Simulation summary

Crystal, Space group, Case, Theory, Result
Pt2ZrTiS8, -, sheet, LAK, theoretical band gap 1.1 eV
GaAuO2, #194, in the AgGaO2 lattice, PET-OMAD-S (machine-learned potential), shear modulus (Hill average) 61.76 GPa; Young's modulus (Hill average) 164.9 GPa; elastic constant C11 248.8 GPa; elastic constant C12 98.40 GPa; elastic constant C13 105.8 GPa; elastic constant C33 426.7 GPa
ordered InTe0.5Se0.5, -, "two-dimensional (2D) nanosheet, in-plane uniaxial ε = +2%, ⊥ shortest lattice translation", GGA-PBEsol, "energy relative to the unstrained cell 2.059 meV/atom; uniaxial stress, positive in tension 0.886 N/m"
RuPd2Ni3Si3, Amm2, -1.5% biaxial strain in the (001) plane, r²SCAN, theoretical band gap 0.0 eV
ordered SnGeSe0.5S0.5, #99, -, PET-OMAD-S (machine-learned potential), lowest optical phonon at the zone centre (negative if imaginary) -83.40 cm⁻¹
ordered In0.75Al0.25P, #160, -1% (0001) biaxial strain, GGA-PBEsol, "energy relative to the unstrained cell 2.300 meV/atom; mean in-plane stress, positive in tension -1.518 GPa"
WTeMo2O12, #75, -1.5% (100) biaxial strain, r²SCAN, lattice constant c 7.588 Å; density 5.614 g/cm³; mean distance to the nearest neighbour 1.843 Å; shortest distance from Te to its first shell of neighbours 1.890 Å; longest distance from Te to its first shell of neighbours 1.912 Å; strain normal to the (100) plane 0.654 %
Ga2AlN3, #44, +0.5% (001) biaxial strain, rev-vdW-DF2, volume 11 Å³/atom